Simulation summary

compound, symmetry, system, method, remark, result, measured
HfTiMo2, P2/m, pressurized to 1.5 GPa, DFT-PBEsol, -, volume 16.4 Å³ per atom, -
VZnAs, C2, -, DFT-r2SCAN, doubtful: it includes the strain energy of another functional's geometry, formation energy -0.07 eV per atom, -
tantalum nitride (TaN), P63mc, -, rSCAN, doubtful: it includes the strain energy of another functional's geometry, formation energy -0.94 eV per atom, "TaN (phase not stated): formation enthalpy -252.3 kJ/mol, or -1.307 eV/atom (298 K)"
InGa3N3Sb, P3m1, under biaxial strain of -1.6% in the (0001) plane, rVV10, -, "density of states within about 0.2 eV of the Fermi level 0.132 states/eV per atom; energy relative to the unstrained cell 7.732 meV/atom; mean in-plane stress, positive in tension -4.687 GPa", -
Sc4GaN5, C2/m, -, DFT-PBE, -, density 4.726 g/cm³; mean distance to the nearest neighbour 2.220 Å; lattice constant a 10.46 Å; lattice constant b 3.167 Å; lattice constant c 7.738 Å; β of the conventional cell 118.8 °, -
Na2SnPbI6, P4/mmm, at 1.5 GPa, GW (G0W0@PBE), -, computed smallest direct gap 0.645 eV, -
14H-SiC, P3m1, -1.2% biaxial strain in the (0001) plane, MEAM (force field), -, "energy relative to the unstrained cell 5.239 meV/atom; mean in-plane stress, positive in tension -6.822 GPa", -
Hf3ZrO8, I-42m, uniaxially strained by +2% along [001], DFT-PBEsol, -, "energy relative to the unstrained cell 3.829 meV/atom; uniaxial stress, positive in tension 5.766 GPa", -